DFT results

Task: estimate the DFT (PBE) result for Pb2Si4C5Ge (P3m1) (remark: doubtful: it includes the strain energy of another functional's geometry).
Answer: formation energy 0.35 eV per atom

Task: estimate the revPBE result for LuYO3 (P3m1).
Answer: formation energy -3.40 eV per atom

Task: estimate the DFT (PBE) result for InTiAs2 (P3m1).
Answer: formation energy -0.21 eV per atom

Task: estimate the DFT (PBE) result for Pr7V4C9 (C2/m).
Answer: formation energy -0.14 eV per atom

Task: estimate the SevenNet-l3i5 (machine-learned potential) result for SmAlGe (I41md).
Answer: formation energy -0.68 eV per atom

Q: What does vdW-DF-C09 give for rock salt tin monophosphide (Fm-3m)?
A: The formation energy is -0.09 eV per atom.

Q: What does PET-OMAD-S (machine-learned potential) give for SnMoSe4 (P3m1) (remark: doubtful: it includes the strain energy of another functional's geometry)?
A: The formation energy is -0.29 eV per atom.

Task: estimate the PW91 result for ZrVTi2Si4 (Pmm2) (remark: doubtful: it includes the strain energy of another functional's geometry).
Answer: formation energy -0.43 eV per atom